Computed values

hexagonal La3Ni13B2 in P6/mmm, No. 191 | PBE | magnetic moment 0.05 μ_B/atom
cubic Ag3CdNiSe4 in P-43m, No. 215, FM spin arrangement | LAK | magnetic moment 0.18 μ_B/atom
tetragonal MnFePd6 in P4/mmm, No. 123 | PBE | magnetic moment 1.09 μ_B/atom
CaMnSO2 in P4/mmm | LDA | magnetic moment 0.00 μ_B/atom